compound & symmetry & system & functional & remark & result \\
\hline
CoNi2CuAl4 & #47 & - & GGA-PBEsol & - & density of states N(E) averaged over approximately E_F ± 0.2 eV 0.475 states/eV per atom; G_Hill 74.57 GPa; Young's modulus (Voigt–Reuss–Hill average) 194.7 GPa; Poisson's ratio (Voigt–Reuss–Hill average) 0.305; polycrystalline longitudinal sound velocity 6.617 km/s; polycrystalline transverse sound velocity 3.502 km/s \\
VPbO2 & #166 & -2% strain applied along the [11-20] axis & r²SCAN & doubtful: the cells may be in different spin or electronic states, so their differences needn't come from the stated change & density of states N(E) averaged over approximately E_F ± 0.2 eV 0.429 states/eV per atom; average v_F 3.743 10⁵ m/s; spin polarisation in the vicinity of the Fermi level 82.29 %; E_strained − E_unstrained -15.28 meV per atom; uniaxial stress (+ tensile, − compressive) -1.357 GPa \\